When ordered AlSb0.25As0.75 (P-43m) is calculated with r2SCAN+rVV10, the bulk modulus is 71 GPa.

When a (023)-oriented O4Sc2Y surface (Cmcm) is calculated with r2SCAN, the surface energy is 1.3 J/m2.

When Al4C4Sc (P-3m1) is calculated with r2SCAN, the density is 3.16 g/cm³, the energy above competing phases is 154 meV/atom, the cohesive energy is 5.70 eV/atom and the states at Fermi level is 0.34 per eV per atom.

We ran r2SCAN on Y2AsN (R-3m) and found that its formation energy is -1.7 eV/atom.